First-principles data

DFT-PBEsol gives zinc-blende AlP in F-43m (at 3 GPa) (remark: without LO-TO splitting) a highest zone-center phonon frequency of 452 cm⁻¹. As measured, AlP (F-43m) at ambient pressure has a zone-centre TO phonon of 54.6 meV (300 K).